We ran HSE06 ΔSCF on r²SCAN geometries on an O atom (neighbours Ga at 1.89 Å (which has 4 O), Zn at 2.00 Å (2 O), Zn at 2.13 Å (4 O), In at 2.21 Å (5 O); 2.5 Å from the defect) at an O vacancy (charge 0; the missing O was bonded to 2 In and 1 Zn; nearest metals Zn at 1.6 Å, In at 1.9 Å, In at 2.5 Å, Ga at 3.0 Å and Ga at 3.5 Å) in a-InGaZnO<sub>4</sub> (low density, 4.75 g/cc) (remark: not checked against measurements; a learned potential made the glass) and found that its core-level O 1s binding-energy shift (relative to its element's mean in the defect-free film) is 0.21 eV.